| Compound | Case | Method | Remark | Mean C nearest-neighbour bond length [Å] | Shortest distance from C to an atom in its first coordination shell [Å] | Maximum nearest-neighbour distance of C [Å] | off-centre displacement of carbon [Å] | M_tot per dopant [μ_B] | Average nearest-neighbor distance of the replaced atom in the undoped crystal [Å] |
|---|---|---|---|---|---|---|---|---|---|
| P-4m2 InAlP2 with 6.8×10²⁰ C atoms/cm³ occupying 6.25% of the Al positions | ordered alloy, periodic array of neutral dopants, at the undoped r2SCAN lattice, site symmetry m | DFT (r2SCAN) | not checked against measurements; another form is close in energy, and other methods may prefer it | 2.165 | 1.856 | 3.054 | 0.70 | 1 | 2.389 |